{"compound": "hexagonal AlN3Ti4", "space_group": "P63/mmc, no. 194", "system": "partner: Ni(111), face: (1 1 0)", "method": "a learned potential, on a structure that it relaxed and DFT didn't", "work of adhesion to Ni(111) from a machine-learning potential (structure relaxed with the potential, not with DFT) [J/m^2]": 3.64, "wetting ratio with the nickel (111) surface predicted by a machine-learning force field on a geometry optimised by that force field and not by DFT": 0.77, "MLIP interfacial energy with Ni(111) (MLIP-relaxed geometry, no DFT relaxation) [J/m^2]": 1.76}
{"compound": "ε-Ti2N", "space_group": "P42/mnm", "system": "partner: Ni(111), face: (0 0 1)", "method": "a learned potential, on a structure that it relaxed and DFT didn't", "work of adhesion to Ni(111) from a machine-learning potential (structure relaxed with the potential, not with DFT) [J/m^2]": 4.01, "wetting ratio with the nickel (111) surface predicted by a machine-learning force field on a geometry optimised by that force field and not by DFT": 0.84, "MLIP interfacial energy with Ni(111) (MLIP-relaxed geometry, no DFT relaxation) [J/m^2]": 1.57}